Compound, Case, Method, Remark, Result
cubic TaN(100)/chalcopyrite CuAlTe2(001), -, r2SCAN+rVV10, -, closest atomic contact across the interface 2.85 angstrom; interface dipole Δ -2.15 eV
cubic SrF2(110)/face-centered cubic Pd(110), -, r2SCAN+rVV10, this method missed its lab check, static εzz of the film (z along the normal) 6.40
orthorhombic Sb2Se3(100)/orthorhombic CaZrO3(001), -, r2SCAN+rVV10, -, interface separation energy 0.51 J/m²; closest atomic contact across the interface 2.28 angstrom; interface dipole Δ 0.35 eV
amorphous Hf0.7Mg0.3O1.7/4H-SiC interface, -, dielectric-dependent PBE0, a learned potential made the glass, calculated band gap of the dielectric 6.089 eV
orthorhombic Ni2Si(100)/tetragonal SrWO4(112), -, r2SCAN+rVV10, this method failed a lab check: work of separation, interface separation energy 1.10 J/m²
P21 HfZrO4(001) [ferroelectric hafnia (100)] on Cmc21 Si2N2O(110), -, r2SCAN+rVV10 with HSE06 band edges, -, valence band offset of HfZrO4 with respect to Si2N2O -1.46 eV; conduction band offset of HfZrO4 with respect to Si2N2O -2.39 eV
"(0001)-oriented Er3Si5 contact on (111)-oriented silicon, with boron substituted for silicon at the interface", 1.3×10¹⁴ per cm², HSE06, another sort of site lies lower; an idealized interface; the same calculation in r2SCAN failed its lab check, "relative energy when substituting for Si in the bulk-like region of Si (main interface site = 0) 0.64 eV; dopant energy on the Si lattice site in the third Si atomic layer from the interface, relative to the primary interface site 0.00 eV; energy for Si-site substitution in the second Er3Si5 atomic layer with respect to the main interfacial site 0.19 eV; interfacial interstitial energy relative to the main interface site -0.09 eV; ΔE (substituting for Si in bulk Er3Si5, relative to the main interface site) 0.02 eV"
cubic ZnSe(110)/cubic YNiBi(110), -, r2SCAN+rVV10, -, interface separation energy 0.94 J/m²; closest atomic contact across the interface 2.31 angstrom; interface dipole Δ 1.17 eV
Pnma CoB(001) on I-42m Cu2HgSiTe4(001), -, r2SCAN+rVV10, this method failed a lab check: work of separation, interface separation energy 1.41 J/m²
4H SiC(10-10)/hexagonal GaN(10-10), -, r2SCAN+rVV10, -, interface separation energy 2.61 J/m²; closest atomic contact across the interface 1.58 angstrom; interface dipole Δ 0.58 eV
Fm-3m PaAs(100) on Fm-3m LaP(100), -, r2SCAN+rVV10, this method failed a lab check: work of separation, interface separation energy 2.26 J/m²
orthorhombic CaZrO3(010)/cubic CoSi2(110), -, r2SCAN+rVV10, this method missed its lab check, zero-frequency relative permittivity of the film's bulk crystal in the out-of-plane direction 49.4; bulk ε∞ of the film material along the surface normal 4.23